First-principles data

We ran r2SCAN on a neutral Ge-site vacancy in YbMgGe [Pnma, no. 62] (simulation box of 24 atoms) (remark: doubtful) and found that its density of electronic states g(E) within roughly 0.4 eV on either side of the Fermi level is 4.168 states/eV per atom.